Computed values

rev-vdW-DF2 gives the reaction Al(CH3)3* + RhCl3* → Al(CH3)3Cl* + RhCl2* on Al/Rh-terminated RhAl(110) (remark: close to its periodic image, so may depend on the cell's size; further bonds break past the saddle) a Rh-Cl distance in the transition state (breaking bond) of 2.32 Å, a Al-Cl distance in the transition state (forming bond) of 5.91 Å, a magnitude of the transition state's imaginary frequency (rigid slab) of 146 cm-1, a net Bader charge on the adsorbate in the transition state of -1.48 e and a zero-point correction to the forward barrier of -0.01 eV. rev-vdW-DF2 gives *RhCl(CO) → *Rh(CO) + *Cl over Rh(111) a Rh-Cl distance in the transition state (breaking bond) of 3.17 Å, a magnitude of the transition state's imaginary frequency (rigid slab) of 79 cm-1, a net Bader charge on the adsorbate in the transition state of -0.46 e and a zero-point correction to the forward barrier of -0.01 eV.